Simulation summary

## gas-phase ion-pair formation e⁻ + Y(OEt)3 → Y(OEt)2⁺ + OEt⁻ + e⁻
B2GP-PLYP-D3(BJ)//ωB97X-D3(BJ) results
remark: not checked against measurements
thermochemical threshold energy at 0 K: 8.50 eV

## gas-phase dissociative ionization e⁻ + Co(CO)2(NO)(py) → Co(CO)(NO)(py) + CO⁺ + 2 e⁻, py: pyridine
r2SCAN-D4//ωB97X-D3(BJ) results
remark: not checked against measurements
thermochemical threshold energy at 0 K: 15.50 eV

## the gas-phase dissociative electron attachment e⁻ + Ru(PF3)5 → Ru(PF3)4 + PF3⁻
ωB97M-V//ωB97X-D3(BJ) results
remark: not checked against measurements
thermochemical threshold energy at 0 K: 2.20 eV

## gas-phase ion-pair formation e⁻ + Rh(CO)(NH3) → Rh(NH3)⁻ (as loosely held pieces) + CO⁺ + e⁻
ωB97M-V//ωB97X-D3(BJ) results
remark: not checked against measurements
thermochemical threshold energy at 0 K: 16.39 eV

## gas-phase dissociative ionization e⁻ + Mo(acac)3 → Mo(acac)2 + acac⁺ (rearranged) + 2 e⁻, acac: acetylacetonato
PBE0-D3(BJ)//ωB97X-D3(BJ) results
remark: not checked against measurements
thermochemical threshold energy at 0 K: 12.33 eV

## gas-phase dissociative ionization e⁻ + Zr(NCO)(NMe2)3 → Zr(NMe2)3 + NCO⁺ + 2 e⁻
PBE0-D3(BJ)//ωB97X-D3(BJ) results
remark: not checked against measurements
thermochemical threshold energy at 0 K: 17.10 eV

## gas-phase reaction e + WF<sub>5</sub>(NiPr<sub>2</sub>) → WF<sub>5</sub> + NiPr<sub>2</sub>⁺ + 2e with rearrangement of the cation
PBE0-D3(BJ)//ωB97X-D3(BJ) results
remark: not checked against measurements
thermochemical threshold energy at 0 K: 7.61 eV

## gas-phase ion-pair formation e⁻ + TeMePh → TeMe⁻ + Ph⁺ + e⁻
CCSD(T)//ωB97X-D3(BJ) results
remark: not checked against measurements
thermochemical threshold energy at 0 K: 9.27 eV

## gas-phase dissociative ionization e⁻ + V(O)Et3 → VEt3⁺ (rearranged) + O + 2 e⁻
PBE0-D3(BJ)//ωB97X-D3(BJ) results
remark: not checked against measurements
thermochemical threshold energy at 0 K: 12.48 eV

## ion-pair process e⁻ + Fe(CO)<sub>4</sub>(N<sub>2</sub>) → [Fe(CO)<sub>4</sub>]⁻ + [N<sub>2</sub>]⁺ + e⁻ (gas phase)
B2GP-PLYP-D3(BJ)//ωB97X-D3(BJ) results
remark: not checked against measurements; the double hybrid and the other functionals disagree; spin-contaminated
thermochemical threshold energy at 0 K: 15.43 eV

## the gas-phase dissociative ionization e⁻ + Sn(iPr)(NMe2)3 → Sn(iPr)(NMe2)2 + NMe2⁺ (rearranged) + 2 e⁻
B2GP-PLYP-D3(BJ)//ωB97X-D3(BJ) results
remark: not checked against measurements
thermochemical threshold energy at 0 K: 8.26 eV

## gas-phase ion-pair formation e⁻ + S(NEtMe)2 → S(NEtMe)⁻ + NEtMe⁺ (rearranged) + e⁻
r2SCAN-D4//ωB97X-D3(BJ) results
remark: not checked against measurements
thermochemical threshold energy at 0 K: 5.99 eV

## the gas-phase dissociative ionization e⁻ + BMe2(CH2Ph) → BMe(CH2Ph)⁺ (rearranged) + CH3 + 2 e⁻
r2SCAN-D4//ωB97X-D3(BJ) results
remark: not checked against measurements
thermochemical threshold energy at 0 K: 9.76 eV

## gas-phase dissociative electron attachment e⁻ + LaEt2(OH) → LaEt2⁻ (rearranged) + OH
CCSD(T)//ωB97X-D3(BJ) results
remark: not checked against measurements
thermochemical threshold energy at 0 K: 4.58 eV

## gas-phase DI process e⁻ + HfCl<sub>4</sub>(OH<sub>2</sub>) → 2e⁻ + HfCl<sub>4</sub>⁺ + H<sub>2</sub>O
CCSD(T)//ωB97X-D3(BJ) results
remark: not checked against measurements
thermochemical threshold energy at 0 K: 12.14 eV

## the gas-phase ion-pair formation e⁻ + AlMe2(acac) → AlMe2⁺ + acac⁻ + e⁻, acac: acetylacetonato
CCSD(T)//ωB97X-D3(BJ) results
remark: not checked against measurements
thermochemical threshold energy at 0 K: 9.37 eV